Within r²SCAN + T-matrix and Boltzmann transport, the silicon monovacancy (V_Si) in 3C-SiC (charge state +2, free-carrier scattering neglected) (remark: this method missed its lab check on dopants that give free carriers; the defect's scattering is probably a little low; may not be converged in the phonon mesh; the change in the bonds probably reaches beyond the atoms calculated; rough, as its electronic state depends on the k-points; a lower structure may have been missed; this charge state may not be the stable one) is found to have a kL (300 K, defect conc. 1e17 cm⁻³) of 503 W m⁻¹ K⁻¹, a κ_lat(300 K) at a defect concentration of 1×10¹⁸ cm⁻³ of 488 W m⁻¹ K⁻¹, a lattice thermal conductivity (LTC) with 1 × 10^19 defects/cm^3 at T = 300 K of 387 W m⁻¹ K⁻¹ and a phonon thermal conductivity at 300 K and a defect density of 1 × 10²⁰ cm⁻³ of 188 W m⁻¹ K⁻¹.